DFT results

With AM05, we obtain for trigonal In3Al3P4As2 (space group P3m1, no. 156) ((0001)-plane biaxial strain: +3%) an electron effective mass m* of 0.08 m_0. Calculations on rhombohedral PbIn2SnO6 (space group R-3, no. 148) (pressurized to 1.5 GPa) with LDA yield an electron effective mass m* of 0.28 m_0. With PBEsol, we obtain for orthorhombic Cd3SSeTe (space group Imm2, no. 44) an electron effective mass m* of 0.06 m_0. Calculations on triclinic C8H6Cl4 (space group P-1, no. 2) with LDA (remark: doubtful) yield an electron effective mass m* of 2.22 m_0. Calculations on trigonal MoCl6 (space group P-31m, no. 162) (pressurized to 1 GPa) with rev-vdW-DF2 yield an electron effective mass m* of 0.78 m_0. With r2SCAN, we obtain for rhombohedral Li3VS3Te (space group R3m, no. 160) an electron effective mass m* of 2.21 m_0. Calculations on Ga2SeS (space group R3m) with PBEsol+D3 (remark: doubtful) yield an electron effective mass m* of 0.14 m_0. Calculations on rocksaline MgWN2 ((0001)-plane biaxial strain: -1%) with MN12-L yield an electron effective mass m* of 0.63 m_0. Calculations on monoclinic C12H6N2O2S (space group P21/c, no. 14) (pressurized to 6 GPa) with r2SCAN+D4 yield an electron effective mass m* of 3.30 m_0. With LDA, we obtain for tetragonal Rb2CaMgBi2 (space group P-4m2, no. 115) an electron effective mass m* of 0.10 m_0. Calculations on orthorhombic SrSnO3 (space group Pnma, no. 62) (under +3.6% shear between [001] and [010]) with r2SCAN yield an electron effective mass m* of 0.36 m_0. With HSE06, we obtain for orthorhombic FeSi2 (space group Cmce, no. 64) (remark: doubtful) an electron effective mass m* of 2.77 m_0.